{"compound": "P4/mbm V3B2(100) on I4/mcm Ta2B(001)", "method": "r²SCAN+rVV10", "interfacial work of separation [J/m^2]": 5.78, "shortest nearest-neighbor distance across the interface [angstrom]": 1.74, "contact potential [eV]": -1.55}
{"compound": "ZrTe(10-10) on a Fe4N(100) substrate", "method": "r²SCAN+rVV10", "shortest nearest-neighbor distance across the interface [angstrom]": 2.65, "contact potential [eV]": 0.40}
{"compound": "Pnma Sb2Se3(101) on P-43m Cu3TaS4(110)", "method": "r²SCAN+rVV10", "interfacial work of separation [J/m^2]": 0.49, "shortest nearest-neighbor distance across the interface [angstrom]": 2.31, "interface dipole potential step ΔV [eV]": -0.10}
{"compound": "junction between Al0.5625Ga0.4375Sb and Al0.75Ga0.25Sb, pseudomorphic on InAs(110)", "method": "HSE06 + SOC", "E_c(Al0.75Ga0.25Sb) - E_c(Al0.5625Ga0.4375Sb) [eV]": 0.044, "E_v(Al0.5625Ga0.4375Sb) - E_v(Al0.75Ga0.25Sb) [eV]": 0.080, "calculated band gap of Al0.5625Ga0.4375Sb [eV]": 1.162, "calculated band gap of Al0.75Ga0.25Sb [eV]": 1.286}
{"compound": "NiSb2(010)/CaSc2O4(001) contact", "method": "r²SCAN+rVV10 with HSE06 band edges", "remark": "this method failed a lab check: a barrier's change between two metals on one substrate", "φ_Bn [eV]": 2.25, "φ_Bp [eV]": 2.94}
{"compound": "a-Ba0.7Sc0.3O1.15 on GaN", "method": "r²SCAN with hybrid band edges", "remark": "a learned potential made the glass", "E_v(GaN) - E_v(Ba0.7Sc0.3O1.15) [eV]": 0.313}
{"compound": "Ta2C(0001) on a ZnSnP2(101) substrate", "method": "r²SCAN+rVV10", "remark": "this method failed a lab check: work of separation", "interfacial work of separation [J/m^2]": 3.45}
{"compound": "cubic GaN(111)A/BP(111)B heterojunction, lattice match 3", "method": "r²SCAN+rVV10 with dielectric-dependent hybrid r²SCAN band edges", "remark": "not checked against measurements", "E_v(GaN) - E_v(BP) [eV]": -1.97, "E_c(GaN) - E_c(BP) [eV]": -0.48}